DFT results

Formula  Space group  Case  Method  Result  measured
Cd$_4$Mg$_2$SeS$_5$  P3m1, no. 156  -  GLLB-SC  calculated minimum direct band gap 2.198 eV  -
SnHgZnTe3  Cm  -  DFT (PBEsol)  formation energy per atom -0.15 eV per atom  -
ordered Hf$_{0.5}$Zr$_{0.5}$N  C2/m, no. 12  +2% uniaxial strain parallel to [100]  DFT (PBE)  V/N 12.0 Å³ per atom  -
Pb$_2$ZrSnO$_6$  P4mm, no. 99  biaxially strained by -2.25% in the (100) plane  DFT (PBEsol)  effective mass of electrons 0.32 mₑ  -
L12 NiPt$_3$  Pm$\bar{3}$m, no. 221  biaxially strained by -2.4% in the (110) plane  MEAM (force field)  strain-induced change in total energy 17.46 meV per atom; ⟨σ$_∥$⟩ (tension positive) -8.248 GPa  -
Cu2O  Fm-3m  -  DFT (PBE)  volumetric mass density 6.870 g/cm^3; average nearest-neighbour interatomic distance 2.240 Å; cell length a 5.172 Å; mean bond length between the O site and its 8 nearest neighbours 2.240 Å  Cu2O (cubic, Pn-3m): density = 6 g/cm³
Ga4P2AsSb  R3m  -  GFN1-xTB (tight binding)  lowest optical phonon frequency at Γ (imaginary shown as negative) 21.09 cm^-1  -
beta-ZnP$_2$O$_6$  -  biaxially strained by +2% in the (001) plane, cell otherwise fixed  DFT (PBE)  calculated minimum direct band gap 4.821 eV  -